{"formula": "V₅GaC₂", "sg": "#71", "xc": "r2SCAN", "E_f [eV/atom]": -0.48}
{"formula": "CaZn₂P₂", "sg": "#164", "xc": "r2SCAN", "E_f [eV/atom]": -0.85}
{"formula": "Cs₆SeI₄", "sg": "#167", "xc": "r2SCAN+rVV10", "E_f [eV/atom]": -1.61}
{"formula": "HgCd2SeS2", "sg": "Cmc21", "xc": "r2SCAN+rVV10", "E_f [eV/atom]": -0.58}
{"formula": "Hg₁₆CdBe₁₅Te₃₂", "sg": "#82", "xc": "HSEsol", "E_f [eV/atom]": -0.36}
{"formula": "Mg2Pd3Au", "sg": "P21/m", "xc": "r2SCAN+rVV10", "E_f [eV/atom]": -0.58}
{"formula": "K₂Hg₆Sn", "sg": "#164", "xc": "r2SCAN+rVV10", "E_f [eV/atom]": -0.23}
{"formula": "Pd₂ZrIn", "sg": "#225", "case": "nonmagnetic calculation", "xc": "r2SCAN", "E_f [eV/atom]": -0.75}